Calculations on a (111) slab of intermetallic NiRuGa$_2$ in P4/mmm, tetragonal with r²SCAN (remark: on (111), with the saddle 0.47 eV below the gas) yield a kinetic barrier to dissociative adsorption of H$_2$S gas with the r2SCAN meta-GGA of 0.00 eV. Calculations on CrSn15Te16 in Im-3m with HSE yield a calculated E$_g$ of 0.00 eV. Calculations on the (001) surface of ScZr9Al2 in P4/mmm with r²SCAN yield an adsorption energy E$_{ads}$ of H at the r2SCAN level of -1.17 eV. Calculations on a (111) slab of V$_4$O$_5$F$_7$ in P1, triclinic with HSE06, as a correction to r2SCAN+rVV10 (remark: a learned potential puts a cut that couldn't be used 0.05 J/m² lower) yield an E$_{vac}$ − E$_{VBM}$ (HSE06) of 8.09 eV and a hybrid-functional (HSE06) electron affinity at the most stable facet of 6.04 eV. Calculations on a (101) slab of chromium silicide Cr$_5$Si$_3$ in I4/mcm, tetragonal (no spin) with GGA-PBEsol yield a workfunction of 4.61 eV. Calculations on the lanthanum bismuth sulfide La$_3$BiS$_6$ in P2$_1$/m, monoclinic with HSE yield a calculated lowest direct bandgap of 1.82 eV and a calculated energy gap including spin-orbit interaction of 1.75 eV. With B3LYP, we obtain for the calcium lutetium bismuth oxide CaLu$_7$Bi$_8$O$_{32}$ in P1, triclinic (remark: the magnetic order is undecided) a net spin moment of 0.02 Bohr magnetons per atom. Calculations on InAsTe3 in P3m1 with r2SCAN+rVV10 yield a ρ of 6.33 g/cm³, a cohesive energy (E$_{coh}$) of 2.82 eV per atom and a DOS at E$_F$ of 0.055 per eV per atom.